DFT results

UMgB₂O₇ (space group Pbcm) by r2SCAN meta-GGA => K0 96 GPa
SnCa₃ (space group P6₃/mmc) by r2SCAN meta-GGA => average imaginary part of the interband relative permittivity (800–2500 nm) 12
In₃Se (space group Imma) by r2SCAN+rVV10 => λ_dip (reflectance) 470 nm, reflectivity at the dip 56 %
TcHfBa₂O₆ (space group Fm3̄m) by HSE06 hybrid DFT => calculated minimum direct band gap 2.62 eV
Ca3LaTl4 (space group R-3m) by r2SCAN meta-GGA => unscreened Drude plasma energy 4.76 eV, unscreened plasma energy (minimum over polarisation directions) 4.71 eV, lowest plasmon energy 10.51 eV, −ε′/ε″ (633 nm) 0.66, opaque-surface solar absorptance α_sol 33 %, visible light transmission (VLT) through a 10 nm film 32 %
CoAu₃(NH₃)₆(CN)₆·2H₂O (space group P1̄) by r2SCAN+rVV10 => dNN(O–H) 0.97 angstrom, dNN(N–H) 1.02 angstrom, dNN(C–N) 1.16 angstrom, dNN(Co–N) 1.95 angstrom, dNN(Au–C) 1.97 angstrom
Tl₂LiNaF₈ (space group P2/m) by r2SCAN shifted to the HSE06 gap => index of refraction at 589 nm along a principal axis tilted 16° from a 1.63, refractive index along the b axis at 589 nm 1.65, n(589 nm) at 11° from c 1.66
Rh₃CaP₂ (space group C2/m) by r2SCAN meta-GGA => L* value 78, a* value 1, b* 2, chroma in the CIE L*a*b* colour space 2
ZnRh₄Sc₂Y (space group R3̄m) by r2SCAN meta-GGA => average partial charge on yttrium by Bader partitioning 1.59 e, average partial charge on scandium by Bader partitioning 1.57 e, average partial charge on rhodium by Bader partitioning -1.24 e, average partial charge on zinc by Bader partitioning 0.22 e
Co₄YB₄ (space group P4₂/nmc) by r2SCAN meta-GGA => log-log slope of magnetic moment versus volume 2.50, K 233 GPa
FeV₅ (space group Cmmm) by r2SCAN meta-GGA => shortest V–V bond length 2.51 angstrom, dNN(V–Fe) 2.52 angstrom
Bi₂Ca₂NaK (space group P4mm) by r2SCAN+rVV10 => K-site Vzz -0.12 ×10²¹ V/m², EFG asymmetry (K) 0.00, K quadrupolar coupling magnitude 0.175 MHz, highest K NQR frequency 0.087 MHz, Na-site Vzz -0.47 ×10²¹ V/m², EFG asymmetry (Na) 0.00